| crystal | space group | system | theory | remark | highest-frequency Γ mode without LO–TO splitting [cm-1] |
|---|---|---|---|---|---|
| xenon(II) fluoride | I4/mmm | P = 2 GPa | rVV10 | without LO-TO splitting | 457 |
| Hf1 K2 O6 Ru1 | Fm-3m | - | SevenNet-0 (machine-learned potential) | without LO-TO splitting | 807 |
| B19 MoIr | Pmma | - | r2SCAN meta-GGA | without LO-TO splitting | 221 |
| Hg2 Te3 Zn1 | Imm2 | - | PET-OMAD-S (machine-learned potential) | without LO-TO splitting | 176 |
| Hf3 Te2 | I4/mmm | biaxial ε∥ = -0.75%, (001) plane | HSE06+D3(BJ) | without LO-TO splitting | 182 |
| Y2OsAgC | P4/mmm | - | optB88-vdW | without LO-TO splitting | 795 |
| In1 Lu1 N4 Sc2 | P4/mmm | - | DFT (PBEsol) | without LO-TO splitting | 518 |
| Ir5 Mo1 | Cmmm | - | r2SCAN meta-GGA | without LO-TO splitting | 228 |
| Ba5 O1 Se4 | Immm | - | r2SCAN meta-GGA | without LO-TO splitting | 230 |
| Cl2 H5 N1 | Imm2 | P = 2 GPa | DFT-LDA | without LO-TO splitting | 3088 |
| Al5 N2 P3 | R3m | uniaxial [11-20] strain of -0.8% | r2SCAN meta-GGA | without LO-TO splitting | 751 |
| Br2 Cl2 Cs2 Zn1 | I4/mmm | - | r2SCAN meta-GGA | without LO-TO splitting | 181 |